DFT results

formula  space group  system  method  remark  result  measured
cubic Ti4Sb3  I-43d, #220  Ga replacing Sb (Ga_Sb), 1 in 12  DFT (PBEsol)  -  a 8.070 Å; average bond length at the dopant site (8 nearest neighbors) 2.714 Å; relative change in volume per atom -1.333 %  -
orthorhombic YAl2N3 (110)  Cmc2_1, #36  15.0 Å film  HSE06@PBE  -  computed Eg^dir 3.169 eV  -
tetragonal SiO2  I4_1/amd, #141  -  HSE06@PBE  -  computed E_gap 8.2 eV  SiO2 (quartz, P3121): band gap = 9.0 eV (approximate)
B2 CoTi  -  -  CHGNet 0.3.0 (machine-learned potential)  -  mean atomic volume 13 Å^3/atom  -
LaTi3Si4  Pm  -  DFT (LDA)  -  a 5.174 Å; cell length b 3.648 Å; unit cell dimension c 7.135 Å  -
monoclinic Ca2VN3 (001)  C2/c, #15  17.2 Å film  DFT (PBE)  doubtful: it includes the strain energy of another functional's geometry  surface energy σ 1.1 J m-2  -
GaAlN2  Pmn21  -  DFT (r2SCAN)  doubtful: it includes the strain energy of another functional's geometry  enthalpy of formation -1.1 eV per atom  -
cubic MnSe2 (001)  Pa-3, #205  5.8 Å film  DFT (r2SCAN)  not the ground state; doubtful: it includes the strain energy of another functional's geometry  surface energy σ -0.2 J m-2  -
In3Ga3P5As  Cm  -  MACE-MPA-0 (machine-learned potential)  -  enthalpy of formation -0.3 eV per atom  -
hexagonal In  P6_3/mmc, #194  -  DFT (PBE)  -  DOS within ~0.2 eV of EF 0.487 states/eV per atom  -
HfZr3CN3  R3m  neutral Hf-on-Zr antisite (site 3 of 3), 32-atom cell  DFT (r2SCAN)  -  DOS within ~0.4 eV of EF 0.258 states/eV per atom  -
FeSi-type RuGe (001)  -  7.2 Å film  DFT (PBEsol)  -  E_vac − EF 4.7 eV  -
anti-CdI2-type Ag2F (10-10)  -  7.6 Å film  DFT (PBEsol)  -  DOS within ~0.2 eV of EF 0.157 states/eV per atom  -
beta-Ga2O3  C2/m  (100) surface, 5.9 Å film  PBE+D3(BJ)  doubtful: it includes the strain energy of another functional's geometry  surface energy σ 0.7 J m-2  -
orthorhombic SnSiO4  C222_1, #20  neutral O vacancy (V_O) (site 2 of 2), 24-atom cell, from the pure elements  DFT (PBEsol)  -  ΔEf 3.4 eV  -
hexagonal Mg3ZnIn2  P-62m, #189  -  PET-MAD-S 1.6 (machine-learned potential)  -  K0 49 GPa  -